Simulation summary

1. beta-Si₃N₄, complex formed by a phosphorus-on-silicon substitution and a germanium-on-silicon substitution, total magnetization (μB): 1 for q = 0, 0 for q = -1, metastable minimum for q = 0: HSE06 (remark: one charge is never the lowest (negative U); it has rearranged away from the named sites; one vibration describes it poorly; such values missed their lab check) Huang–Rhys factor in charge state 0, starting from the geometry of charge state -1 28, 1D effective phonon energy ħΩ, charge 0, 0/-1 CCD 66 meV, Huang–Rhys factor in charge state -1, starting from the geometry of charge state 0 64, 1D effective phonon energy ħΩ, charge -1, 0/-1 CCD 44 meV
2. wurtzite AlN, complex formed by hydrogen at an interstitial site and an oxygen-on-nitrogen substitution, total magnetization (μB): 0 for q = +2, 1 for q = +1, metastable minimum for q = +2: HISS (remark: one charge is never the lowest (negative U); the pair isn't bound at some charges; one vibration describes it poorly; from an extrapolated curve; such values missed their lab check) Huang–Rhys factor in charge state +1, starting from the geometry of charge state +2 39
3. cubic Y2O3 (Ia-3), Ge on Y's site, on the Y site with 6 O neighbours at a mean 2.28 Å, net spin 0 μB at charge +1 and 1 μB at charge 0: r²SCAN (remark: one charge is never the lowest (negative U); one vibration describes it poorly; such values missed their lab check) Huang–Rhys factor in charge state +1, starting from the geometry of charge state 0 36, 1D effective phonon energy ħΩ, charge +1, +1/0 CCD 62 meV, 1D effective phonon energy ħΩ, charge 0, +1/0 CCD 25 meV
4. hexagonal GaN, complex formed by a zinc-on-gallium substitution and a beryllium-on-gallium substitution, spin magnetic moments of 0 and 1 μB in charge states 0 and -1, respectively: HSE06 (remark: one charge is never the lowest (negative U); one vibration describes it poorly; from an extrapolated curve; such values missed their lab check) Huang–Rhys factor in charge state 0, starting from the geometry of charge state -1 13, Huang–Rhys factor in charge state -1, starting from the geometry of charge state 0 67
5. wurtzite ZnO, complex formed by hydrogen at an interstitial site and a nitrogen-on-oxygen substitution, total magnetization (μB): 1 for q = +1, 0 for q = 0, metastable minimum for q = 0: DD-r²SCAN (remark: one vibration describes it poorly; such values missed their lab check) Huang–Rhys factor in charge state +1, starting from the geometry of charge state 0 18, 1D effective phonon energy ħΩ, charge +1, +1/0 CCD 37 meV, Huang–Rhys factor in charge state 0, starting from the geometry of charge state +1 26, 1D effective phonon energy ħΩ, charge 0, +1/0 CCD 44 meV, emission bandwidth at 0 K for electron capture by a center of charge +1 0.37 eV
6. α-quartz SiO₂, complex formed by copper at an interstitial site and a carbon-on-oxygen substitution, total magnetization (μB): 1 for q = 0, 0 for q = -1, metastable minimum for q = 0: HISS (remark: one vibration describes it poorly; such values missed their lab check) Huang–Rhys factor in charge state 0, starting from the geometry of charge state -1 45, 1D effective phonon energy ħΩ, charge 0, 0/-1 CCD 27 meV, Huang–Rhys factor in charge state -1, starting from the geometry of charge state 0 40, 1D effective phonon energy ħΩ, charge -1, 0/-1 CCD 26 meV, emission bandwidth at 0 K for electron capture by a center of charge 0 0.50 eV, FWHM at 0 K of the luminescence from hole capture by a centre of charge -1 0.50 eV
7. 4H-SiC, complex formed by hydrogen at an interstitial site and a phosphorus-on-carbon substitution, h configuration on the C sublattice, M(q = +2) = 0 μ_B, M(q = +1) = 1 μ_B, with the q = +2 state metastable: HSE06 (remark: one charge is never the lowest (negative U); the pair isn't bound at some charges; one vibration describes it poorly; from an extrapolated curve; such values missed their lab check) Huang–Rhys factor in charge state +1, starting from the geometry of charge state +2 21
8. zinc-blende CdTe, antimony-on-cadmium substitution, spin magnetic moments of 0 and 1 μB in charge states +1 and 0, respectively: r²SCAN (remark: one vibration describes it poorly; such values missed their lab check) Huang–Rhys factor in charge state +1, starting from the geometry of charge state 0 85, 1D effective phonon energy ħΩ, charge +1, +1/0 CCD 8 meV, 1D effective phonon energy ħΩ, charge 0, +1/0 CCD 6 meV, FWHM at 0 K of the luminescence from hole capture by a centre of charge 0 0.11 eV
9. cubic ZnSe, hydrogen at an interstitial site, spin magnetic moments of 0 and 1 μB in charge states +1 and 0, respectively: HISS (remark: a lower electronic state was found; one charge is never the lowest (negative U); one vibration describes it poorly; such values missed their lab check) Huang–Rhys factor in charge state +1, starting from the geometry of charge state 0 130, 1D effective phonon energy ħΩ, charge +1, +1/0 CCD 24 meV, 1D effective phonon energy ħΩ, charge 0, +1/0 CCD 24 meV
10. monoclinic HfO₂ (#14), complex formed by an oxygen vacancy and a hafnium vacancy, on O bonded to 3 Hf at 2.08 Å on average, magnetization 0 μB per cell at charge 0 and 1 μB per cell at charge -1, not the lowest-energy form at charge 0: DD-r²SCAN (remark: a lower electronic state was found; one charge is never the lowest (negative U); one vibration describes it poorly; such values missed their lab check) Huang–Rhys factor in charge state 0, starting from the geometry of charge state -1 37, 1D effective phonon energy ħΩ, charge 0, 0/-1 CCD 80 meV, Huang–Rhys factor in charge state -1, starting from the geometry of charge state 0 120, 1D effective phonon energy ħΩ, charge -1, 0/-1 CCD 33 meV
11. HfZrO4 (Pc), N on O's site, on the O site with 2 Hf + 1 Zr neighbours at a mean 2.11 Å, net spin 0 μB at charge +1 and 1 μB at charge 0: DD-r²SCAN (remark: a lower electronic state was found; one charge is never the lowest (negative U); one vibration describes it poorly; such values missed their lab check) Huang–Rhys factor in charge state +1, starting from the geometry of charge state 0 36, 1D effective phonon energy ħΩ, charge +1, +1/0 CCD 57 meV, 1D effective phonon energy ħΩ, charge 0, +1/0 CCD 37 meV